Simulation summary

Within PBEsol, Si substituting for N (site 2 of 4) in In3N2P in P1 (1 in 16) (remark: doubtful) is found to have a substitution energy of 1.24 eV. A (010) slab of Sr3PdCu (roughly 8 angstroms thick, using the ordered phase's crystallographic axes, outermost strontium atoms replaced by sodium) was studied in PBEsol, where its average nearest-neighbor distance equals 2.764 Å, its thickness between the outermost atoms equals 5.869 Å and its nearest-neighbor distance between a substituted site and the rest of the film equals 2.933 Å.